β-Si3N4(0001) with 6.0 NH2 and 6.0 NH per nm², surface N atom (bonded to 2 H and Si, and to Ta of the adsorbate; donating 2 H bonds to N; level with the adsorbate-free surface's top heavy atom) beside intact adsorbed TaF5, coverage 0.67 per nm²
functional: r2SCAN+rVV10
min. N-H bond distance: 1.02 Å
maximum N–H bond length: 1.03 Å
N–Si bond length: 1.79 Å
N–Ta bond length to the adsorbate: 2.23 Å
shortest donated H···N hydrogen-bond length: 1.95 Å